{"compound": "monoclinic hafnium oxide", "system": "hafnium-site tantalum, net magnetization 1 μB (q = 0), 2 μB (q = -1)", "method": "DD-r²SCAN", "remark": "such values missed their lab check", "vertical transition energy for radiative electron capture, initial charge state 0 [eV]": 0.16, "vertical photoionisation energy for electron release from charge state -1 [eV]": 1.89}